| Compound | Space group | Method | Result |
|---|---|---|---|
| Al2MgPd2 | P-3m1, No. 164 | r2SCAN | mean Bader charge (Mg) 1.59 e; mean Bader charge (Pd) -2.33 e; mean Bader charge (Al) 1.53 e |
| Cs2Tl2CaCl6 | C2/m | r2SCAN+rVV10 | mean Bader charge (Cs) 0.86 e; mean Bader charge (Tl) 0.73 e; mean Bader charge (Ca) 1.60 e; mean Bader charge (Cl) -0.79 e |